FE Hf₀.₅Zr₀.₅O₂(111) (Pca2_1) between (111)-oriented rhodium plates with no voltage across them, 6 cation planes thick, ordered alloy, fcc Rh strained to fit the film, abrupt single-domain model, polarization counted from cubic fluorite, with 1/2 O removed and 1/2 F added for each outermost cation at its top interface, polarized away from the top interface, at the interface that the polarization points away from by r²SCAN+rVV10 (remark: not checked against measurements) → greatest height of the film's O beyond its outermost cations 0.77 Å
FE Hf₀.₅Zr₀.₅O₂(111) (Pca2_1) between (111)-oriented platinum plates with no voltage across them, 6 cation planes thick, ordered alloy, fcc Pt strained to fit the film, abrupt single-domain model, polarization counted from cubic fluorite, with 1/2 N added for each outermost cation at its top interface, polarized toward the top interface, at the interface that the polarization points toward by r²SCAN+rVV10 (remark: not checked against measurements; an electrode reconstructed) → greatest height of the film's O beyond its outermost cations 0.98 Å